DFT results

| Compound | Space group | System | Method | Remark | Result |
|---|---|---|---|---|---|
| breakup of surface-bound SiHI₃ into surface-bound SiHI₂ and I fragments on (021)-oriented, Si-terminated C49 TiSi₂ (crystal axes chosen so that a < c < b) | - | - | optB88-vdW//rev-vdW-DF2 | not checked against measurements; the surface itself rearranges | reaction energy (each species adsorbed separately) -1.55 eV |
| amorphous In-Ga-Zn-O (In:Ga:Zn = 2:2:1) | - | O atom (bonded to 3 In at 2.07 to 2.10 Å), defect-free, quenched sample 4 | r2SCAN meta-GGA | such values missed their lab check; a learned potential made the glass | quadrupole coupling C_Q of ¹⁷O 3.46 MHz; field-gradient asymmetry η 0.18 |
| gaseous SiF3Cl⁺ | - | doublet, cation of: chlorotrifluorosilane | ωB97X-D3(BJ) | - | Si-F distance (center to ligand) 1.539 Å; Si-Cl distance 2.241 Å; smallest Cl-Si-F angle 97 degrees; largest Cl-Si-F angle 103 degrees; smallest F-Si-F angle 116 degrees; largest F-Si-F angle 117 degrees |
| Si(100)-(2×1), with one H on each dimer atom | - | etch step (*Si)2(*SiH)SiF + HF(g) + H2O(g) → (*Si)(*SiH)SiF2 + *SiH + H2O(g) (HF breaking the Si-Si back bond, with H2O as the proton's relay; biaxially strained by +2%), 1.23 nm² cell | r2SCAN+rVV10 | the saddle covers only part of the step | change in the cell's outward dipole (at the transition state, from the surface before the step) 0.24 e Å; Hirshfeld charge of the reacting F atom (at the transition state) -0.16 e; Hirshfeld charge of the reacting O atom (at the transition state) -0.08 e |
| bare (1̄11) surface of monoclinic HfO₂ | - | surface Hf atom (bonded to 5 O, and to F of the adsorbate; 1.4 Å below the adsorbate-free surface's top heavy atom) beside reacted XeF2 (split into Xe (on Hf) and 2 × F (on Hf)), coverage 0.76 per nm² | PBEsol ΔSCF on r2SCAN+rVV10 geometries | its lab check passed, but had no case like this; other products may be lower; less sure for a transition metal in a compound | core-level Hf 4f7/2 binding-energy shift (relative to the substrate's own line) 0.08 eV |
| Si-H bond oxidation by Br₂ in aqueous solution (Si cluster model SiH(SiH₃)₂-H) | - | 3 further explicit waters, etchant at 1 mol/L, one-step oxidation | PBE0-D3(BJ)/SMD//B3LYP-D4 | this method missed its lab check; no saddle was found, so a constrained structure stands in for it | Gibbs energy of the transition state relative to the separated reactants (Si-O forms, H-Br forms, Si-H breaks, Br-Br breaks and H transfer, 25 °C) 36.5 kJ/mol |
| double S vacancy on adjacent sites, one on each face of the sheet, in unsupported monolayer 1T-SnS₂ | - | - | HSE06 hybrid DFT | depends on the cell's size; not checked against measurements | binding energy (positive if they attract) (between neutral defects) 1.36 eV |
| isolated O atom on suspended pristine monolayer h-BN | - | - | r2SCAN+rVV10 | r2SCAN+rVV10 missed the one such barrier measured; bonds of the sheet break open; the atom probably desorbs more easily than it passes | barrier to pass through the sheet from where it lands 3.71 eV |
| low-density amorphous structure of InGaZnO₄ at 5.53 grams per cubic centimetre | - | O atom (of a hydroxyl; neighbours In at 2.09 Å (which has 5 O), In at 2.14 Å (6 O), In at 2.52 Å (7 O); H at 0.996 Å; 1.0 Å from the defect) at interstitial H (charge +1; as a hydroxyl; nearest metals Zn at 2.5 Å, In at 2.6 Å, In at 2.6 Å, In at 2.7 Å and Ga at 2.9 Å) | LAK ΔSCF on r2SCAN geometries | a learned potential made the glass; without the cell's charged background, about 0.2 eV higher per unit of positive charge | core-level O 1s binding-energy shift (relative to its element's mean in the defect-free film) 1.11 eV |
| amorphous indium-gallium oxide (1:1 In:Ga) | - | Ga atom (neighbours O at 1.89, 1.92, 1.96, 2.03 and 2.06 Å; nearest metal In at 3.09 Å; 2.54 Å from the defect) at interstitial H (charge +1; as a hydroxyl; nearest metals Ga at 2.5 Å, Ga at 2.7 Å, In at 2.7 Å, In at 2.7 Å and Ga at 2.8 Å) | r2SCAN meta-GGA | such values missed their lab check; a learned potential made the glass | quadrupole coupling C_Q of ⁷¹Ga -8.8 MHz; field-gradient asymmetry η 0.46 |
| dissociative (e,2e) reaction of gas-phase LaCl₂I leading to neutral LaClI and the Cl⁺ ion | - | - | CCSD(T)//ωB97X-D3(BJ) | not checked against measurements | thermochemical threshold energy at 0 K 18.17 eV |
| Ge | Fd-3m | in tension along [111], other stresses relaxed | r2SCAN meta-GGA | - | true tensile stress (at 1% tensile strain) 1.52 GPa; true tensile stress (at 2.5% tensile strain) 3.68 GPa; true tensile stress (at 5% tensile strain) 6.80 GPa; true tensile stress (at 7.5% tensile strain) 9.53 GPa; true tensile stress (at 10% tensile strain) 11.7 GPa; true tensile stress (at 12.5% tensile strain) 13.3 GPa |
| an isolated pair of neutral Be and Ta atoms | - | lowest electronic state found, head-on collision, by centre-of-mass energy | scalar-relativistic r2SCAN | not checked against measurements; lacks spin-orbit coupling, which matters here | distance of closest approach (at 1 eV) 1.744 Å; distance of closest approach (at 3 eV) 1.571 Å; distance of closest approach (at 10 eV) 1.289 Å; distance of closest approach (at 30 eV) 1.037 Å; distance of closest approach (at 100 eV) 0.790 Å |
| aqueous conversion of [Ru(C7H3NO4)(H2O)3]⁺ (distorted octahedral, doublet, ligand bound by 2 carboxyl O and 1 ring N) to [Ru(C7H3NO4)(H2O)4]⁺ (octahedral, doublet, ligand bound by 1 carboxyl O and 1 ring N) | - | balanced by liquid water; ligand, in any protonation state: dipicolinate | LC-ωPBE-D3(BJ)/SMD//B3LYP-D4 with no outer waters | not checked against measurements | standard Gibbs energy change at 25 °C 30.0 kJ/mol |
| 3C-SiC | F-43m | Br on C's site, charge +3 | HSE06 hybrid DFT | from a small supercell, whose images affect the defect strongly | distance from Br to Si (the 4 nearest Si) 2.31 Å; stretching force constant between Br and Si (the 4 nearest Si) 6.4 eV/Å² |
| Mo adatom (single) on Mo(110), top layer Mo_3Pb in composition | - | - | r2SCAN+rVV10 | this method missed its lab check on metal adatoms; the added element's arrangement is assumed; one such structure, met by chance | adsorption energy from the free atom, once it has entered or rearranged the surface -6.146 eV |